Simulation summary

At the r²SCAN+rVV10 level, CaAl2I8 in C2/m shows a NN Al–I separation of 2.50 Å and a NN Ca–I separation of 3.11 Å.